When GaMe3 adsorbed on fluorinated anatase TiO2(001), with 4.7 terminal F per nm² (adsorbed without dissociation, 0.78/nm²) is calculated with RPBE-D3//r²SCAN+rVV10 (remark: not checked against measurements; the real surface's reconstruction is left out), the E_slab+ads − E_slab − E_ads,free is -0.52 eV.
We ran rev-vdW-DF2 on SiH3CH3 adsorbed on Si-terminated PtSi(011) (axes b < a < c) precovered with 7.6 F per nm² (1.58 nm² cell) (remark: this method missed its lab check on clean surfaces; the surface itself rearranges; the layer rearranges into a lower form than its reference; it may split as it lands; the layer has a lower arrangement that the search missed; may include a further rebuilding of the surface) and found that its chemisorption or physisorption energy (negative if bound) is -0.49 eV.